MgSc2TaN4 (magnesium scandium tantalum nitride) (P2/m, no. 10), W_{Ta} center, 1 out of 4 / vdW-DF2 / energy of substitution 2.00 eV